{"compound": "bismuth selenide", "system": "free-standing 2D crystal, 2L, parallel orientation, Se eclipsing Se", "method": "PBE+D4", "ionization energy [eV]": 5.7}
{"compound": "SnSb₂Te₄", "system": "free-standing 2D crystal, 2L, parallel orientation, Te eclipsing Te", "method": "rVV10", "ionization energy [eV]": 5.0}
{"compound": "gallium selenide", "system": "free-standing 2D crystal, bilayer, 180° twist, Se above a hollow site", "method": "rev-vdW-DF2", "ionization energy [eV]": 5.6}
{"compound": "tungsten ditelluride", "system": "free-standing 2D crystal, 2L, parallel orientation, Te eclipsing Te", "method": "WC", "ionization energy [eV]": 4.7}
{"compound": "molybdenum diselenide", "system": "free-standing 2D crystal, bilayer, 180° twist, Se above a hollow site", "method": "rev-vdW-DF2", "ionization energy [eV]": 5.4}
{"compound": "InGaSe2", "system": "sheet, two layers, parallel, Se over In", "method": "PBE+D3(BJ)", "remark": "doubtful", "ionization energy [eV]": 5.7}
{"compound": "Bi₂Te₂S", "system": "free-standing 2D crystal, two monolayers stacked with a 180° twist, tellurium above sulfur", "method": "RPBE+D3", "ionization energy [eV]": 5.2}
{"compound": "WSeTe", "system": "free-standing 2D crystal, bilayer, 0° twist, Te atop Se", "method": "rev-vdW-DF2", "remark": "doubtful", "ionization energy [eV]": 5.5}
{"compound": "In₂SeS", "system": "free-standing 2D crystal, two monolayers stacked with a 180° twist, selenium above indium", "method": "PBE+D2", "remark": "doubtful", "ionization energy [eV]": 6.1}
{"compound": "cadmium chloride", "system": "free-standing 2D crystal, two monolayers stacked with a 180° twist, chlorine above chlorine", "method": "LDA", "ionization energy [eV]": 8.0}
{"compound": "InGaS₂", "system": "free-standing 2D crystal, 2L, θ = 0°, S-over-hollow registry", "method": "PBE+D3(BJ)", "remark": "doubtful", "ionization energy [eV]": 5.7}
{"compound": "lead iodide", "system": "free-standing 2D crystal", "method": "LDA", "ionization energy [eV]": 6.4}
{"compound": "BiSbSe₂Te", "system": "free-standing 2D crystal, 2L, parallel orientation, Se eclipsing Se", "method": "HSEsol", "remark": "doubtful", "ionization energy [eV]": 5.8}
{"compound": "indium monotelluride", "system": "free-standing 2D crystal, 2L, parallel orientation, Te eclipsing Te", "method": "optB86b-vdW", "ionization energy [eV]": 5.3}
{"compound": "Ga₂TeSe", "system": "free-standing 2D crystal, bilayer, 180° twist, Te above a hollow site", "method": "LDA", "remark": "doubtful", "ionization energy [eV]": 5.5}
{"compound": "Sb2SeTe2", "system": "sheet, two layers, parallel, Te over Sb", "method": "LDA", "remark": "doubtful", "ionization energy [eV]": 5.4}
{"compound": "Bi2SSe2", "system": "sheet", "method": "HSE06+D3(BJ)", "ionization energy [eV]": 6.4}
{"compound": "Bi2Se2Te", "system": "sheet, two layers, parallel, Se over Bi", "method": "LDA", "ionization energy [eV]": 5.7}
{"compound": "tungsten diselenide", "system": "free-standing 2D crystal, bilayer, 0° twist, Se atop W", "method": "r²SCAN+rVV10", "remark": "doubtful", "ionization energy [eV]": 5.2}
{"compound": "BiSbSTe₂", "system": "free-standing 2D crystal, 2L, parallel orientation, Te eclipsing Te", "method": "LDA", "remark": "doubtful", "ionization energy [eV]": 6.2}
{"compound": "tin diselenide", "system": "free-standing 2D crystal, 2L, parallel orientation, Se eclipsing Se", "method": "r2SCAN", "ionization energy [eV]": 6.3}
{"compound": "gallium(II) sulfide", "system": "free-standing 2D crystal, bilayer, 180° twist, S above a hollow site", "method": "SCAN", "ionization energy [eV]": 6.2}
{"compound": "PbSb₂Te₄", "system": "free-standing 2D crystal, bilayer, 0° twist, Te atop Sb", "method": "HSEsol", "ionization energy [eV]": 5.1}
{"compound": "In₂TeSe", "system": "free-standing 2D crystal, two monolayers stacked with a 180° twist, selenium above tellurium", "method": "PBE", "remark": "doubtful", "ionization energy [eV]": 5.0}